DFT results

Sr5Mg2Sb5F (Cmcm), 121Sb Mössbauer spectrum by r2SCAN+rVV10 => average isomer shift relative to InSb 1.16 mm/s
InH4F (C2/c) by r2SCAN+rVV10 => volume per atom 16.4 A^3/atom
rhombohedral BiU (R-3m) by r2SCAN+rVV10 => magnetization 0.52 T, spin polarisation at the Fermi level 25 %
hexagonal AgAu3 (P63/mmc) by r²SCAN => spectral reflectance R(λ) at 450 nm 49 %, spectral reflectance R(λ) at 550 nm 64 %, spectral reflectance R(λ) at 633 nm 87 %, spectral reflectance R(λ) at 650 nm 89 %
orthorhombic Cu3InNi4 (Pmma) by r²SCAN => volume per atom 11.9 A^3/atom
tetragonal Br4CsKPb (I4mm) by r2SCAN+rVV10 => m*_DOS (electrons) 0.93 m_e, conduction band effective density of states Nc at room temperature 2.3e+19 cm^-3, gap to the next-higher conduction band 0.00 eV, hole effective mass 0.37 m_e, hole DOS mass mdh 1.1 m_e, effective density of states at the valence band edge at room temperature 2.8e+19 cm^-3
rhombohedral Au4MgSrZn2 (R-3m) by r²SCAN => theoretical E_gap with SO coupling 0.00 eV
tetragonal FeMnN2 (I-42d) by r²SCAN => magnetization 0.27 T, spin polarisation at the Fermi level -100 %
monoclinic AlO3Rb3 (C2/m) by r²SCAN => elastic stiffness C46 9.1 GPa
KNpH2Cl8 (P-1) by r2SCAN+rVV10 => maximum spin moment within an atomic sphere 2.15 Bohr magnetons
tetragonal PdPtTi4 (P4/mmm) by r²SCAN => Im ε_inter at ħω = 0.5 eV 35, Im ε_inter at ħω = 0.75 eV 40, Im ε_inter at ħω = 1 eV 41, Im ε_inter at ħω = 1.25 eV 37, Im ε_inter at ħω = 1.5 eV 34, Im ε_inter at ħω = 2 eV 29
monoclinic As2NaO7Y (C2) by r²SCAN => m*_DOS (electrons) 0.52 m_e, conduction band effective density of states Nc at room temperature 9.5e+18 cm^-3, gap to the next-higher conduction band 2.30 eV, hole effective mass 4.6 m_e, hole DOS mass mdh 5.4 m_e, effective density of states at the valence band edge at room temperature 3.1e+20 cm^-3
orthorhombic Cs3S2TaTe2 (Fmm2) by r2SCAN+rVV10 => E_hull 40 meV/atom, crystal binding energy relative to isolated atoms 3.99 eV atom⁻¹, crystal density 4.41 g/cm^3, formation energy per atom including spin-orbit coupling -1.254 eV atom⁻¹
Pd5AuIn2 (I4/mmm) by r²SCAN => shortest Pd–Au bond length 2.82 Å, shortest Pd–In bond length 2.82 Å, nearest-neighbour spacing d(Pd–Pd) 2.82 Å
trigonal H6LaNaSr (P3) by HSE06 => theoretical Eg 4.03 eV
tetragonal NiTi3Zn2 (P4/mmm) by r²SCAN => λ_dip (reflectance) 390 nm, reflectivity at the dip 46 %
rhombohedral CsF6Na2Pu (R3) by r2SCAN shifted to the HSE06 gap => static index of refraction (electronic only) 1.47, high-frequency dielectric constant ε∞ 2.15, n(589 nm) 1.48, static electronic birefringence 0.010, 589 nm birefringence 0.011, Abbe number Vd 74
rhombohedral Au3Ni8Sc (R3m) by r²SCAN => net spin magnetisation including spin-orbit coupling 3.48 μB per formula unit
tetragonal InIr2SnSr (P4/nmm) by r²SCAN => hyperbolic bandwidth 0.00 eV, mean imaginary part of the interband dielectric function from 800 to 2500 nm 37
rhombohedral Ca2CuPd3 (R-3m) by r²SCAN => real part of the relative permittivity at 633 nm -5.1, imaginary permittivity ε″ at 633 nm 18
Ba2Au4InSn3 (P-4m2) by r²SCAN => 5d-projected local density of states at the Fermi level per eV per barium atom 0.51, 5d-projected local density of states at the Fermi level per eV per gold atom 0.10, 5s-projected local density of states at the Fermi level per eV per indium atom 0.098, 5p-projected local density of states at the Fermi level per eV per indium atom 0.50, 5s-projected local density of states at the Fermi level per eV per tin atom 0.049, 5p-projected local density of states at the Fermi level per eV per tin atom 0.54
orthorhombic AlCeRu (Pnma) by r²SCAN => 5d-projected local density of states at the Fermi level per eV per cerium atom 0.50, 4f-projected local density of states at the Fermi level per eV per cerium atom 1.27, 4d-projected local density of states at the Fermi level per eV per ruthenium atom 0.33, 3p-projected local density of states at the Fermi level per eV per aluminum atom 0.36
tetragonal Ga12ScY3 (P4/mmm) by r²SCAN => hyperbolic bandwidth 0.00 eV, mean imaginary part of the interband dielectric function from 800 to 2500 nm 32
tetragonal AlCo14 (P42/mnm) by r²SCAN => magnetization 1.77 T, spin polarisation at the Fermi level -68 %